crystal & symmetry & case & theory & remark & result \\
\hline
cubic WSnCu$_{6}$S$_{8}$ & F$\bar{4}$3m & free holes & HSE06+SOC & - & Seebeck coefficient S at T = 900 K and doping concentration 1e+18 cm⁻³ 761 μV K⁻¹; Seebeck coefficient S at T = 900 K and doping concentration 1e+19 cm⁻³ 563 μV K⁻¹; Seebeck coefficient S at T = 900 K and doping concentration 1e+20 cm⁻³ 366 μV K⁻¹; Seebeck coefficient S at T = 900 K and doping concentration 1e+21 cm⁻³ 177 μV K⁻¹ \\
hexagonal MoN$_{2}$ & P6$_{3}$/mmc & free carriers (electrons) & HSE06+SOC & - & Seebeck coefficient S at T = 900 K and doping concentration 1e+18 cm⁻³ -770 μV K⁻¹; Seebeck coefficient S at T = 900 K and doping concentration 1e+19 cm⁻³ -573 μV K⁻¹; Seebeck coefficient S at T = 900 K and doping concentration 1e+20 cm⁻³ -375 μV K⁻¹; Seebeck coefficient S at T = 900 K and doping concentration 1e+21 cm⁻³ -185 μV K⁻¹ \\
tetragonal LiGe & I4$_{1}$/a & free holes & HSE06+SOC & - & Seebeck coefficient S at T = 900 K and doping concentration 1e+18 cm⁻³ 0 μV K⁻¹; Seebeck coefficient S at T = 900 K and doping concentration 1e+19 cm⁻³ 2 μV K⁻¹; Seebeck coefficient S at T = 900 K and doping concentration 1e+20 cm⁻³ 26 μV K⁻¹; Seebeck coefficient S at T = 900 K and doping concentration 1e+21 cm⁻³ 70 μV K⁻¹ \\
Ba3W2O9 & R-3m & holes & r2SCAN+SOC & - & Seebeck coefficient S at T = 900 K and doping concentration 1e+18 cm⁻³ 870 μV K⁻¹; Seebeck coefficient S at T = 900 K and doping concentration 1e+19 cm⁻³ 671 μV K⁻¹; Seebeck coefficient S at T = 900 K and doping concentration 1e+20 cm⁻³ 473 μV K⁻¹; Seebeck coefficient S at T = 900 K and doping concentration 1e+21 cm⁻³ 274 μV K⁻¹ \\
L12 SnPd$_{3}$ & - & free carriers (electrons) & r2SCAN+SOC & The undoped crystal's own electrons and holes change the coefficient by 10 μV/K or more up to 10²¹ per cm³ at 300 K, up to 10²¹ at 600 K and up to 10²¹ at 900 K, and the second set's often at heavier doping and lower temperature too. Those values, of which some even have their sign reversed, hang on the overlap, and on giving electrons and holes the same relaxation time & Seebeck coefficient S at T = 900 K and doping concentration 1e+18 cm⁻³ 61 μV K⁻¹; Seebeck coefficient S at T = 900 K and doping concentration 1e+19 cm⁻³ 61 μV K⁻¹; Seebeck coefficient S at T = 900 K and doping concentration 1e+20 cm⁻³ 58 μV K⁻¹; Seebeck coefficient S at T = 900 K and doping concentration 1e+21 cm⁻³ -1 μV K⁻¹ \\
IrSbP & P21/c & electrons & r2SCAN+SOC & The undoped crystal's own electrons and holes change the coefficient by 10 μV/K or more up to 10¹⁸ per cm³ at 900 K, and the second set's often at heavier doping and lower temperature too. Those values hang on the gap, and on giving electrons and holes the same relaxation time. r2SCAN usually makes a gap too narrow. HSE06 gives these bands a gap of 1.39 eV & Seebeck coefficient S at T = 900 K and doping concentration 1e+18 cm⁻³ -291 μV K⁻¹; Seebeck coefficient S at T = 900 K and doping concentration 1e+19 cm⁻³ -573 μV K⁻¹; Seebeck coefficient S at T = 900 K and doping concentration 1e+20 cm⁻³ -386 μV K⁻¹; Seebeck coefficient S at T = 900 K and doping concentration 1e+21 cm⁻³ -198 μV K⁻¹ \\
ferroelectric orthorhombic HfO$_{2}$ & - & free holes & HSE06+SOC & - & Seebeck coefficient S at T = 900 K and doping concentration 1e+18 cm⁻³ 829 μV K⁻¹; Seebeck coefficient S at T = 900 K and doping concentration 1e+19 cm⁻³ 631 μV K⁻¹; Seebeck coefficient S at T = 900 K and doping concentration 1e+20 cm⁻³ 434 μV K⁻¹; Seebeck coefficient S at T = 900 K and doping concentration 1e+21 cm⁻³ 245 μV K⁻¹ \\
hexagonal ZrS$_{2}$ & P6$_{3}$mc & free carriers (electrons) & r2SCAN+SOC & The undoped crystal's own electrons and holes change the coefficient by 10 μV/K or more up to 10¹⁸ per cm³ at 900 K, and the second set's often at heavier doping and lower temperature too. Those values hang on the gap, and on giving electrons and holes the same relaxation time. r2SCAN usually makes a gap too narrow. HSE06 gives these bands a gap of 1.77 eV & Seebeck coefficient S at T = 900 K and doping concentration 1e+18 cm⁻³ -743 μV K⁻¹; Seebeck coefficient S at T = 900 K and doping concentration 1e+19 cm⁻³ -587 μV K⁻¹; Seebeck coefficient S at T = 900 K and doping concentration 1e+20 cm⁻³ -389 μV K⁻¹; Seebeck coefficient S at T = 900 K and doping concentration 1e+21 cm⁻³ -193 μV K⁻¹ \\
orthorhombic TaSbO$_{4}$ & Pnna & free carriers (electrons) & HSE06+SOC & - & Seebeck coefficient S at T = 900 K and doping concentration 1e+18 cm⁻³ -776 μV K⁻¹; Seebeck coefficient S at T = 900 K and doping concentration 1e+19 cm⁻³ -578 μV K⁻¹; Seebeck coefficient S at T = 900 K and doping concentration 1e+20 cm⁻³ -380 μV K⁻¹; Seebeck coefficient S at T = 900 K and doping concentration 1e+21 cm⁻³ -188 μV K⁻¹ \\
orthorhombic ordered ZnTe$_{0.8}$S$_{0.2}$ & Imm2 & free carriers (electrons) & r2SCAN+SOC & - & Seebeck coefficient S at T = 900 K and doping concentration 1e+18 cm⁻³ -412 μV K⁻¹; Seebeck coefficient S at T = 900 K and doping concentration 1e+19 cm⁻³ -227 μV K⁻¹; Seebeck coefficient S at T = 900 K and doping concentration 1e+20 cm⁻³ -115 μV K⁻¹ \\
cubic AlDy$_{3}$C & Pm$\bar{3}$m & free carriers (electrons) & r2SCAN+SOC & The undoped crystal's own electrons and holes change the coefficient by 10 μV/K or more up to 10²⁰ per cm³ at 300 K, up to 10²⁰ at 600 K and up to 10²¹ at 900 K, and the second set's often at heavier doping and lower temperature too. Those values hang on the overlap, and on giving electrons and holes the same relaxation time. r2SCAN can close a real gap. In the DFT code and without spin-orbit coupling, HSE06 gives these bands no gap & Seebeck coefficient S at T = 900 K and doping concentration 1e+18 cm⁻³ -18 μV K⁻¹; Seebeck coefficient S at T = 900 K and doping concentration 1e+19 cm⁻³ -19 μV K⁻¹; Seebeck coefficient S at T = 900 K and doping concentration 1e+20 cm⁻³ -32 μV K⁻¹; Seebeck coefficient S at T = 900 K and doping concentration 1e+21 cm⁻³ -86 μV K⁻¹ \\
orthorhombic ordered Mg$_{0.75}$Hg$_{0.25}$S & Pmn2$_{1}$ & free carriers (electrons) & HSE06+SOC & - & Seebeck coefficient S at T = 900 K and doping concentration 1e+18 cm⁻³ -476 μV K⁻¹; Seebeck coefficient S at T = 900 K and doping concentration 1e+19 cm⁻³ -282 μV K⁻¹; Seebeck coefficient S at T = 900 K and doping concentration 1e+20 cm⁻³ -115 μV K⁻¹ \\
CaAgAlF6 & P-31c & electrons & HSE06+SOC & - & Seebeck coefficient S at T = 900 K and doping concentration 1e+18 cm⁻³ -572 μV K⁻¹; Seebeck coefficient S at T = 900 K and doping concentration 1e+19 cm⁻³ -375 μV K⁻¹; Seebeck coefficient S at T = 900 K and doping concentration 1e+20 cm⁻³ -190 μV K⁻¹ \\
SnTa2O6 & C2/c & electrons & r2SCAN+SOC & - & Seebeck coefficient S at T = 900 K and doping concentration 1e+18 cm⁻³ -788 μV K⁻¹; Seebeck coefficient S at T = 900 K and doping concentration 1e+19 cm⁻³ -589 μV K⁻¹; Seebeck coefficient S at T = 900 K and doping concentration 1e+20 cm⁻³ -391 μV K⁻¹; Seebeck coefficient S at T = 900 K and doping concentration 1e+21 cm⁻³ -190 μV K⁻¹ \\
orthorhombic SnTiO$_{4}$ & Cmmm & free holes & HSE06+SOC & - & Seebeck coefficient S at T = 900 K and doping concentration 1e+18 cm⁻³ 709 μV K⁻¹; Seebeck coefficient S at T = 900 K and doping concentration 1e+19 cm⁻³ 512 μV K⁻¹; Seebeck coefficient S at T = 900 K and doping concentration 1e+20 cm⁻³ 316 μV K⁻¹; Seebeck coefficient S at T = 900 K and doping concentration 1e+21 cm⁻³ 145 μV K⁻¹ \\
ZnAl2Se2S2 & C2 & electrons & r2SCAN+SOC & - & Seebeck coefficient S at T = 900 K and doping concentration 1e+18 cm⁻³ -536 μV K⁻¹; Seebeck coefficient S at T = 900 K and doping concentration 1e+19 cm⁻³ -343 μV K⁻¹; Seebeck coefficient S at T = 900 K and doping concentration 1e+20 cm⁻³ -188 μV K⁻¹; Seebeck coefficient S at T = 900 K and doping concentration 1e+21 cm⁻³ -100 μV K⁻¹ \\